crystal; space group; system; method; shortest sulfur-silicon distance [Å]; shortest sulfur-nickel distance [Å]; S–vacancy distance (vacancy on the nearest ideal Ni site) [Å]
orthorhombic NiSi; No. 62; S bound to the Ni vacancy, S coordination: 4 Si + 1 Ni; DFT (r2SCAN); 2.20; 2.22; 0.60